DFT results

We ran r²SCAN+rVV10 on the reaction O-Al(acac)2* + H2O + H2O → O-Al(OH)(acac)* + Hacac + H2O (co-reactant's ligand exchange; following O-H* + Al(acac)3 → O-Al(acac)2* + Hacac; the grafted Al is bonded to one O of the surface) on α-cristobalite SiO2(101) with a single-silanol density of 4.9 nm⁻² (A_cell = 1.63 nm²) (remark: not checked against measurements) and found that its co-adsorption energy of both molecules before reaction (negative if bound) is -1.05 eV, its reaction energy (from the separated reactants to the separated products) is 0.96 eV, its reaction energy (from the separated reactants to the separated products, at the best site found) is 0.66 eV, its reaction energy (from the separated reactants to the adsorbed products, before desorption) is -0.36 eV and its desorption energy of both gaseous products is 1.32 eV. We ran RPBE//r²SCAN+rVV10 on the etch step (*N)2(*NH)Si(OH) + HF(g) + NH3(g) → (*N)(*NH)SiF(OH) + *NH + NH3(g) (HF breaking the Si-N back bond (to *N), with NH3 as the proton's relay) on (0001) face of beta-Si3N4 carrying 6.0 OH and 6.0 NH groups per square nanometer (A_cell = 1.50 nm²) (remark: not checked against measurements; a proton is already shared or passed in the adsorbed state; the surface is metastable, as it has a lower form) and found that its co-adsorption energy of both molecules before reaction (negative if bound) is -0.81 eV.